GaN, Fe_{Ga}–Hᵢ, charge 0, spin 2, about Cs symmetry, nucleus: Ga with 4 N at 1.94 to 1.96 Å, 2.93 Å from the atom with the most spin, mean of 2 alike by PBEsol on HSE06 geometries (remark: the isotropic part lacks core polarization) -> gallium-69 contact hyperfine constant 10.9 MHz, dipolar hyperfine coupling T(⁶⁹Ga) (A∥ = A_iso + 2T) 1.09 MHz